Task: estimate the r²SCAN+rVV10//rev-vdW-DF2 result for the decomposition of adsorbed cyclo[C(CC)CCH(O)CCHCH] to adsorbed cyclo[CCCH(O)CCHCH] and adsorbed C2 on Mo(111) (remark: the same calculation in rev-vdW-DF2 missed its lab check; the saddle has no imaginary mode on a rigid slab; the barrier may be too low, as DFT didn't follow the whole path).
Answer: E_TS − E_IS, with the adsorbed reactant as initial state 0.98 eV

Q: What does HSE06 on r²SCAN+rVV10 geometries give for wurtzite Al0.67Sc0.33N:Hf with 6.25% cation-site substitution and 2.08% of cation sites vacant for charge compensation (unstressed, one Al28Sc16Hf3N48 SQS, uniform polarity inversion across the flat-layer hexagonal state) (remark: not checked against measurements)?
A: The polarization switching barrier is 55.8 meV per formula unit.

Task: estimate the rev-vdW-DF2 result for the reaction TiCpNCl2* → TiCpNCl* + Cl* on N/Ti-terminated TiN(100) (remark: this method puts whole depositions too far uphill).
Answer: surface reaction energy ΔE, each adsorbate in its own cell -0.28 eV

Task: estimate the r²SCAN-D4//ωB97X-D3(BJ) result for the gas-phase dissociative ionization e⁻ + Ti(allyl)Cl3 → TiCl3⁺ + allyl + 2 e⁻ (remark: not checked against measurements).
Answer: thermodynamic threshold (T = 0 K) 10.51 eV

Q: What does r²SCAN+rVV10 give for indium and tantalum co-doped o-ZrO2 (Pbcn), dopant contents 6.25% In and 6.25% Ta of cation sites (cell and ions relaxed to zero stress, single Zr28In2Ta2O64 SQS cell)?
A: The cell volume normalized per cation site is 36.56 Å³.

Task: estimate the ωB97M-V//r²SCAN+rVV10 result for the reaction [C2F3O2]* + Ru(tmm)(CO)3 → [C2F3O2]Ru(tmm)(CO)2* + CO (Ru(tmm)(CO)3 = tricarbonyl(trimethylenemethane)ruthenium) at a full inhibitor layer of CF3COOH (bound by CF3COOH + NH2* → C2O2F3* + NH3; 3.4 per nm²), less one molecule per cell, on NH2/NH-terminated amorphous Si3N4 (4.3 NH2/nm², 4.3 NH/nm²) (in-plane cell area 1.16 nm²) (remark: not checked against measurements; its edge-sharing tetrahedra may be unusually reactive; one patch of a glass that a learned potential made; the slab has a lower form).
Answer: energy of the adsorbed products relative to the separated reactants 0.73 eV

Task: estimate the LAK ΔSCF on r²SCAN geometries result for a Zn atom (neighbours O at 1.84, 1.86 and 2.16 Å; nearest metal Ga at 2.82 Å; 2.75 Å from the defect) at an O vacancy (charge +2; the missing O was bonded to 2 In and 2 Zn; nearest metals In at 2.0 Å, In at 2.2 Å, Zn at 2.7 Å, Zn at 3.2 Å and Zn at 3.7 Å) in non-crystalline In–Ga–Zn oxide with [In]:[Ga]:[Zn] = 1:3:2 (remark: not checked against measurements; a learned potential made the glass; without the cell's charged background, about 0.2 eV higher per unit of positive charge).
Answer: zinc 2p core-level binding energy minus its mean value in the film without defects 1.25 eV

Q: What does HSE06 give for an O vacancy near the interface of Al2O3 on cation-terminated In0.5Ga0.5As(001) (3.3 Å into the amorphous Al2O3 from interface 2, the lower cation-terminated (001) face of In0.5Ga0.5As against Al2O3, at a site bonded to 3 Al) (remark: one site in one model; a nearby site is lower; a lower state of another sort isn't counted; a lower structure may be missing; this method missed its lab check)?
A: The spacing of the (q/q−1) and (q+1/q) charge transition levels, U_eff = ε(q/q−1) − ε(q+1/q), at q = +1 is -1.49 eV.

Task: estimate the scalar-relativistic LDA result for an isolated pair of neutral Ar and Ni atoms (lowest electronic state found, classical scattering by the repulsive part of the potential, by centre-of-mass energy) (remark: not checked against measurements).
Answer: momentum transfer cross-section σ_mt at a collision energy of 100 eV 2.97 Å², momentum transfer cross-section σ_mt at a collision energy of 300 eV 1.79 Å², momentum transfer cross-section σ_mt at a collision energy of 1000 eV 0.966 Å² and momentum transfer cross-section σ_mt at a collision energy of 3000 eV 0.464 Å²

Q: What does HSE06 on r²SCAN geometries give for the 48 Zn atoms in non-crystalline In–Ga–Zn oxide with [In]:[Ga]:[Zn] = 1:1:4 (no defects, quench #3) (remark: such values missed their lab check; a learned potential made the glass)?
A: The overall mean magnitude of the ⁶⁷Zn NMR quadrupolar coupling C_Q is 18.8 MHz, the magnitude of the ⁶⁷Zn quadrupole coupling constant C_Q averaged over the 40 atoms with 4 O nearest neighbors is 19.1 MHz and the magnitude of the ⁶⁷Zn quadrupole coupling constant C_Q averaged over the 7 atoms with 5 O nearest neighbors is 17.8 MHz.

Q: What does PBEsol on r²SCAN geometries give for molybdenum diffusion via vacancies in Ti2AlC in P6_3/mmc (occupying the Al lattice site, associated with a missing Al atom) (remark: the same calculation in r2SCAN missed its lab check; an upper bound; diffusion in real samples may be far faster)?
A: The activation energy of diffusion with equilibrium vacancies, referenced to bulk Al is 3.76 eV.

Task: estimate the r²SCAN result for an extra Mo atom in amorphous silicon oxycarbide with 9% C and no H (charge +3, mean over cells' lowest sites) (remark: the glass is a bond-switching model).
Answer: Q_B(Mo) 1.98 e and net spin moment 3 μ_B

Q: What does PBEsol give for the Σ59 (7-13)[11-2] symmetric tilt grain boundary in diamond-cubic Si (remark: from thin grains and few k-points, so it can be tenths of an eV off)?
A: The theoretical bandgap is 0.71 eV.

Task: estimate the PBEsol result for rhodium monoarsenide (RhAs) in Pnma (r²SCAN geometry, b < a < c setting).
Answer: ballistic conductance per unit area across the (001) plane 0.444 ×10¹⁵ S/m², ballistic conductance per unit area across the (100) plane 0.289 ×10¹⁵ S/m², ballistic conductance per unit area across the (010) plane 0.381 ×10¹⁵ S/m², ballistic conductance per unit area across the (110) plane 0.367 ×10¹⁵ S/m², ballistic conductance per unit area across the (101) plane 0.367 ×10¹⁵ S/m² and ballistic conductance per unit area across the (011) plane 0.406 ×10¹⁵ S/m²

Task: estimate the r²SCAN result for wurtzite AlN with 25% Ca and 25% Hf on the cation sublattice (cell and ions relaxed to zero stress, single Al24Ca12Hf12N48 SQS cell) (remark: the same calculation in r2SCAN+rVV10 missed its lab check).
Answer: optical dielectric constant normal to the c-axis 5.15 and electronic dielectric constant along [0001] 5.35

Q: What does HSE06-D3//r²SCAN+rVV10 give for O2 on the clean, siloxane-closed (0001) surface of α-quartz SiO2 (associative (non-dissociative) adsorption at 0.70 nm⁻²) (remark: not checked against measurements)?
A: The adsorption energy E_ads (negative = exothermic) is -0.10 eV.

Task: estimate the r²SCAN+rVV10//rev-vdW-DF2 result for the bond scission of adsorbed OC(O)CC(O)CF2O that gives CF2C(O)CC(O)O* and O* on copper (111) (remark: the same calculation in rev-vdW-DF2 missed its lab check).
Answer: E_TS − E_IS, with the adsorbed reactant as initial state 1.47 eV

Q: What does rev-vdW-DF2//r²SCAN+rVV10 give for Ti(OiPr)4 adsorbed on fluorinated β-Ga2O3(010), with 2.9 terminal F and 8.7 bridging F per nm² (associative (non-dissociative) adsorption at 0.49 nm⁻²) (remark: not checked against measurements; the surface is metastable, as it has a lower form)?
A: The adsorption energy E_ads (negative = exothermic) is -2.78 eV.

Q: What does RPBE-D3//r²SCAN+rVV10 give for AsH3 adsorbed on hydroxylated α-Al2O3(0001) with 15.3 × 10¹⁴ bridging OH per cm² (associative (non-dissociative) adsorption at 0.73 nm⁻²) (remark: not checked against measurements)?
A: The adsorption energy E_ads (negative = exothermic) is -0.34 eV.

Q: What does HISS give for O_i in a-InGaZnO4 (quench rate 270 K/ps) (at a site where it rests at charge 0 as a peroxide ion, with O bonded to Zn at 2.02 Å, Ga at 2.06 Å, and O bonded to Ga at 1.98 Å, Zn at 2.03 Å, Fermi level at the conduction band minimum, against ½O2) (remark: a learned potential made the glass; not checked against measurements, and a related check on crystals missed; one site in one model; includes a lasting rearrangement of the glass)?
A: The formation energy at charge 0 is 0.54 eV and the formation energy at charge -2 is -2.76 eV.

Task: estimate the RPBE//rev-vdW-DF2 result for the reaction W((CH3)3CN)2(N(CH3)2)2(g) + Si2H6(g) → WSi2(s) + 2 CH3C(CH2)CH3(g) + 2 CH3NCH2(g) + 2 H2(g) + 2 NH3(g) (remark: this method missed its lab check, putting depositions too far uphill).
Answer: ΔE_elec of reaction 0.34 eV, Gibbs free energy change at 200 °C for gaseous reactants and products each at 1 bar -3.95 eV, Gibbs free energy change at 300 °C for gaseous reactants and products each at 1 bar -4.79 eV and Gibbs free energy change at 400 °C for gaseous reactants and products each at 1 bar -5.62 eV

Q: What does scalar-relativistic ωB97M-V give for a neutral Xe atom interacting with a neutral Re atom in vacuum (lowest electronic state found, classical scattering, repulsive part of the potential, vs. center-of-mass energy) (remark: not checked against measurements)?
A: The momentum transfer cross-section σ_mt at a collision energy of 100 eV is 5.95 Å², the momentum transfer cross-section σ_mt at a collision energy of 300 eV is 3.83 Å², the momentum transfer cross-section σ_mt at a collision energy of 1000 eV is 2.19 Å² and the momentum transfer cross-section σ_mt at a collision energy of 3000 eV is 1.23 Å².

Q: What does PBEsol give for polar orthorhombic (Pca21) HfO2 with Y on 6.25% of the cation sites, Ti on 3.12% of the cation sites and compensating vacancies on 1.56% of the O sites (stress-free, one quasi-random Hf29Y2TiO63 cell, uniform polarization reversal with oxygen crossing the cation planes, through Pbcm) (remark: not checked against measurements)?
A: The polarization switching barrier is 154.4 meV per formula unit, the energy offset of the reversed-polarization state from the starting state, without dopant migration is 5.4 meV per formula unit and the c-axis spontaneous polarization, half the polarization change on switching is 67.9 μC/cm².

Q: What does r²SCAN + transition-state theory give for O vacancy in amorphous In–Zn–O with a cation ratio In:Zn of 1:1 (162-atom supercell, sample 6) (remark: a learned potential made the glass; not checked against measurements)?
A: The defect diffusivity at 100 °C in charge state +2, as log10(D in cm²/s) is -18.8, the defect diffusivity at 200 °C in charge state +2, as log10(D in cm²/s) is -15.4, the defect diffusivity at 300 °C in charge state +2, as log10(D in cm²/s) is -13.2 and the defect diffusivity at 400 °C in charge state +2, as log10(D in cm²/s) is -11.6.

Task: estimate the scalar-relativistic ωB97M-V result for a neutral P atom interacting with a neutral Tc atom in vacuum (lowest electronic state found, relative to the separated-atom limit) (remark: not checked against measurements).
Answer: energy relative to the separated atoms at R = 0.2 Å 11592.8 eV, energy relative to the separated atoms at R = 0.25 Å 7097.6 eV, energy relative to the separated atoms at R = 0.3 Å 4656.7 eV, energy relative to the separated atoms at R = 0.35 Å 3240.6 eV, energy relative to the separated atoms at R = 0.4 Å 2313.5 eV and energy relative to the separated atoms at R = 0.45 Å 1651.0 eV

Q: What does PBE0-D3(BJ)//ωB97X-D3(BJ) give for the WCl4(OH2) + Cl channel of gas-phase WCl5(OH2) dissociation (remark: not checked against measurements)?
A: The bond strength (BDE, 0 K) is 2.71 eV.

Q: What does a collision-limit estimate on ωB97M(2)//PBE0-D3(BJ) give for the gas-phase reaction ScMe3 → ScMe2 + Me (remark: not checked against measurements)?
A: The upper-bound log10 k(p→∞) at 200 °C, with k in s⁻¹ is -14.4, the upper-bound log10 k(p→∞) at 300 °C, with k in s⁻¹ is -8.9 and the upper-bound log10 k(p→∞) at 400 °C, with k in s⁻¹ is -5.1.

Task: estimate the rev-vdW-DF2//r²SCAN+rVV10 result for the reaction CH3* + H* → CH4(g) (recombinative desorption) at neighbouring atoms of two dimers in one row (Ge-CH3 and Ge-H) on Si(001)-(2×1) with no spectator adsorbates around the reaction site (in-plane supercell area 2.36 nm²) (remark: r2SCAN+rVV10 missed its lab check on barriers; the reference surface relaxed to a lower form).
Answer: activation energy 1.93 eV and reverse barrier from the adsorbed products 1.71 eV

Task: estimate the rev-vdW-DF2//r²SCAN+rVV10 result for bis(ethylbenzene)molybdenum adsorbed on a full inhibitor layer of aniline (bound by aniline → C6H6N* + ½ H2; 2.0 per nm²), less one molecule per cell, on clean tungsten (110) surface (in-plane cell area 1.48 nm²) (remark: not checked against measurements; a structure isn't fully relaxed).
Answer: molecular adsorption energy (negative if bound) -3.01 eV

Q: What does r²SCAN+rVV10 give for the reaction P (adatom) + Si (top layer) → P (top layer) + Si (adatom) (an adatom's exchange into the top layer) on biaxially strained (+3.0%) clean Si(001)-(2×1) (in-plane supercell area 2.51 nm²) (remark: not checked against measurements; a bare dimer is flat rather than buckled in some state; its electronic state is in doubt; on this stretched face a flat dimer may be lower)?
A: The reaction energy (negative = exothermic) is -0.31 eV.

Q: What does harmonic transition-state theory on optB88-vdW//rev-vdW-DF2 give for HCOOH* → COOH* + H* on ethylbenzene-precovered Ru(0001) (1.3 molecules/nm²) (1.59 nm² cell, PhEt: ethylbenzene) (remark: the same calculation in rev-vdW-DF2 missed its lab check on clean surfaces' barriers)?
A: The 200 °C forward rate constant, log10(k/s⁻¹) is 9.6, the 300 °C forward rate constant, log10(k/s⁻¹) is 10.1, the 400 °C forward rate constant, log10(k/s⁻¹) is 10.4 and the log10 of the reverse rate constant in s⁻¹ at 300 °C, per site at unit coverages is 1.3.

Q: What does DD-RSH-CAM give for an iodine-for-sulfur substitution (I_S) in molybdenite (molybdenum disulfide) in P6_3/mmc (remark: this method missed its lab check)?
A: The donor level (1+/0) above E_v is 0.92 eV, the donor level (1+/0) below E_c is 0.55 eV, the acceptor level (0/1-) above E_v is 1.34 eV and the acceptor level (0/1-) below E_c is 0.12 eV.